[Cu(C6H5O)(H2O)] dissolved in water, linear, singlet, ligand bound by 1 phenolic O; ligand, in any protonation state: phenolate by ωB97M-V/SMD//B3LYP-D4 with no outer waters -> intrinsic atomic orbital charge on Cu 0.72 e, intrinsic atomic orbital charge on the phenolate ligand -0.83 e, intrinsic atomic orbital charge on the water ligand 0.11 e, intrinsic atomic orbital charge on the most positive H 0.446 e